Calculated properties

At the PBEsol on HSE06 geometries level, the platinum-arsenic pair (Pt(Si)–As(Si)) in diamond cubic Si in Fd-3m (charge -1, spin 1, about C3v symmetry, nucleus: Si with 4 Si at 2.35 to 2.36 Å, 5.99 Å from the atom with the most spin, mean of 3 alike) (remark: the ground state is unsure; sensitive to the k-mesh; rough, as it's sensitive to the k-mesh; the isotropic part lacks core polarization) shows an isotropic hyperfine constant a(²⁹Si) of -3.55 MHz and a b(²⁹Si) (A∥ = a + 2b) of -0.71 MHz.